## PuNpO$_{5}$ (C2/c, No. 15)
DFT-r2SCAN results
E$_{form}$: -3.17 eV/atom

## CsAsOF$_{4}$ (P2$_{1}$/c, No. 14)
DFT-r2SCAN results
E$_{form}$: -2.45 eV/atom

## Cs5Se2I (I4/mcm)
r2SCAN+rVV10 results
E$_{form}$: -1.41 eV/atom

## CuTmS$_{2}$ (Pnma, No. 62)
DFT-r2SCAN results
E$_{form}$: -1.61 eV/atom

## Zn$_{4}$MnZr$_{5}$ (P4/mmm, No. 123)
DFT-r2SCAN results
E$_{form}$: -0.25 eV/atom

## ZnRhCoV (F$\bar{4}$3m, No. 216)
DFT-r2SCAN results
E$_{form}$: -0.32 eV/atom

## N$_{2}$H$_{8}$ReF$_{6}$ (P$\bar{3}$m1, No. 164)
r2SCAN+rVV10 results
E$_{form}$: -1.42 eV/atom

## Pd$_{3}$Ba$_{2}$As$_{2}$ (P2$_{1}$/c, No. 14)
r2SCAN+rVV10 results
E$_{form}$: -0.90 eV/atom

## ZrTeS (Pm, No. 6)
r2SCAN+rVV10 results
E$_{form}$: -1.29 eV/atom

## TcSr$_{2}$LiN$_{4}$ (P2$_{1}$/m, No. 11)
DFT-r2SCAN results
E$_{form}$: -0.91 eV/atom

## GaNi$_{7}$ (Fm$\bar{3}$m, No. 225)
DFT-r2SCAN results
E$_{form}$: -0.12 eV/atom

## Cu$_{3}$Pt$_{9}$B$_{5}$ (P$\bar{6}$2m, No. 189)
DFT-r2SCAN results
E$_{form}$: -0.25 eV/atom